r²SCAN run on Cl substituting for Si at the Σ3 (112)[1-10] symmetric tilt grain boundary in fluorite CoSi2, 0.96 solute atoms per nm² finished: shortest Cl-Co distance = 2.22 Å, shortest Cl-Si distance = 2.64 Å, Bader charge of the Cl solute = -0.58 e, expansion normal to the boundary, relative to the clean one = 0.02 Å